{"compound": "ordered Sr0.5Ca0.5WO4", "space_group": "I-4, No. 82", "method": "r2SCAN+D3(BJ)", "remark": "doubtful", "hole eff. mass (directional harmonic avg.) [m0]": 2.297}
{"compound": "CuZn2BS4", "space_group": "I-4, No. 82", "method": "DFT (r2SCAN)", "hole eff. mass (directional harmonic avg.) [m0]": 0.551, "highest zone-center phonon frequency of the computed cell [1/cm]": 617.8}
{"compound": "Al2SiTe", "space_group": "I-42d, No. 122", "method": "TM", "hole eff. mass (directional harmonic avg.) [m0]": 0.275}
{"compound": "SrZnPtO4", "space_group": "P2/m, No. 10", "method": "DFT (r2SCAN)", "remark": "doubtful", "hole eff. mass (directional harmonic avg.) [m0]": 1.128}
{"compound": "CuAgCdSnS4", "space_group": "I-4, No. 82", "method": "HSE12", "hole eff. mass (directional harmonic avg.) [m0]": 0.423}
{"compound": "MgHfGeO5", "space_group": "Cmc21, No. 36", "method": "r2SCAN+D3(BJ)-ATM", "remark": "doubtful", "hole eff. mass (directional harmonic avg.) [m0]": 2.828}
{"compound": "LiTiRhPb", "space_group": "F-43m, No. 216", "method": "DFT (r2SCAN)", "hole eff. mass (directional harmonic avg.) [m0]": 0.841}
{"compound": "La2PbSnO6", "space_group": "R-3", "method": "DFT (PBEsol)", "hole eff. mass (directional harmonic avg.) [m0]": 1.726, "polycrystalline shear modulus in the Voigt-Reuss-Hill approximation [GPa]": 41.13, "VRH-averaged elastic modulus E [GPa]": 107.6, "C11 [GPa]": 199.2, "C12 [GPa]": 104.3}
{"compound": "ordered Ba0.25Sr0.75Te", "space_group": "P4/mmm, No. 123", "method": "DFT (r2SCAN)", "hole eff. mass (directional harmonic avg.) [m0]": 0.396}
{"compound": "MgHgZn2Se4", "space_group": "I-42m", "method": "MS0", "hole eff. mass (directional harmonic avg.) [m0]": 0.312}
{"compound": "Ba2HfS2Se2", "space_group": "I4/mmm", "method": "SG4", "remark": "doubtful", "hole eff. mass (directional harmonic avg.) [m0]": 0.532}
{"compound": "Y2Sc2GaN5", "space_group": "Immm, No. 71", "method": "DFT (PBEsol)", "hole eff. mass (directional harmonic avg.) [m0]": 0.396}
{"compound": "Sc2InYN4", "space_group": "Cm, No. 8", "method": "DFT (PBEsol)", "hole eff. mass (directional harmonic avg.) [m0]": 0.609, "polycrystalline shear modulus in the Voigt-Reuss-Hill approximation [GPa]": 116.5, "VRH-averaged elastic modulus E [GPa]": 289.4, "νH": 0.242, "polycrystalline longitudinal elastic wave velocity vl [km/s]": 7.618}
{"compound": "RbCdIrI4Cl2", "space_group": "C2", "method": "r2SCAN+D3(BJ)-ATM+SOC", "remark": "doubtful", "hole eff. mass (directional harmonic avg.) [m0]": 3.039}
{"compound": "RbSnInBr2Cl4", "space_group": "C2, No. 5", "method": "HISS", "remark": "doubtful", "hole eff. mass (directional harmonic avg.) [m0]": 3.469}
{"compound": "Na3Sr3AsSb2", "space_group": "P-62m, No. 189", "method": "MS1", "hole eff. mass (directional harmonic avg.) [m0]": 0.297}
{"compound": "LaYCu2Se4", "space_group": "P-3m1", "method": "DFT (PBEsol)", "hole eff. mass (directional harmonic avg.) [m0]": 0.564, "C11 [GPa]": 54.77, "C12 [GPa]": 28.09, "C13 [GPa]": 45.49, "C33 [GPa]": 131.8}
{"compound": "CaBeSi2As4", "space_group": "I-4, No. 82", "method": "DFT (r2SCAN)", "hole eff. mass (directional harmonic avg.) [m0]": 0.874}
{"compound": "Na2AuPO4", "space_group": "I-42m", "method": "AM05", "hole eff. mass (directional harmonic avg.) [m0]": 1.608}
{"compound": "Li2InYSe4", "space_group": "P2/m, No. 10", "method": "DFT (r2SCAN)", "hole eff. mass (directional harmonic avg.) [m0]": 0.578}
{"compound": "AlGe2Sb", "space_group": "I-42d, No. 122", "method": "DFT (PBEsol)", "remark": "doubtful: the gap is so narrow that the bands may be inverted", "hole eff. mass (directional harmonic avg.) [m0]": 0.046}
{"compound": "AlB3P3As", "space_group": "Pm, No. 6", "method": "DFT (r2SCAN)", "hole eff. mass (directional harmonic avg.) [m0]": 0.355, "polycrystalline shear modulus in the Voigt-Reuss-Hill approximation [GPa]": 105.0, "VRH-averaged elastic modulus E [GPa]": 248.3, "νH": 0.182, "calculated Vickers hardness (empirical relation) [GPa]": 15.86}
{"compound": "K3RbBeSb2", "space_group": "R3m, No. 160", "method": "DFT (r2SCAN)", "remark": "doubtful", "hole eff. mass (directional harmonic avg.) [m0]": 1.960}
{"compound": "NaLiRaSnSe4", "space_group": "I-4, No. 82", "method": "PBEsol+SOC", "remark": "doubtful", "hole eff. mass (directional harmonic avg.) [m0]": 0.516}
{"compound": "Pb3Zn3Se5Te", "space_group": "P3m1, No. 156", "method": "DFT (PBEsol)", "hole eff. mass (directional harmonic avg.) [m0]": 0.634}
{"compound": "Sr2Ca4Te5Se", "space_group": "C2/m", "method": "AM05", "hole eff. mass (directional harmonic avg.) [m0]": 0.341}
{"compound": "K2TiTeO6", "space_group": "Fm-3m, No. 225", "method": "DFT (r2SCAN)", "remark": "doubtful", "hole eff. mass (directional harmonic avg.) [m0]": 1.283}
{"compound": "FrCs3Br4Cl4", "space_group": "Amm2, No. 38", "method": "EV93", "remark": "doubtful", "hole eff. mass (directional harmonic avg.) [m0]": 1.299}
{"compound": "CdInPSe", "space_group": "R3m, No. 160", "method": "DFT (r2SCAN)", "hole eff. mass (directional harmonic avg.) [m0]": 0.179, "polycrystalline shear modulus in the Voigt-Reuss-Hill approximation [GPa]": 24.30, "VRH-averaged elastic modulus E [GPa]": 64.17, "C11 [GPa]": 97.94, "C12 [GPa]": 41.86}
{"compound": "NaAu3ZrSe4", "space_group": "P-43m, No. 215", "method": "DFT (r2SCAN)", "hole eff. mass (directional harmonic avg.) [m0]": 0.447}
{"compound": "MgSnTeO6", "space_group": "P312, No. 149", "method": "SCAN+rVV10", "remark": "doubtful", "hole eff. mass (directional harmonic avg.) [m0]": 3.319}
{"compound": "NaLi2P", "space_group": "Fm-3m, No. 225", "method": "DFT (r2SCAN)", "hole eff. mass (directional harmonic avg.) [m0]": 0.399}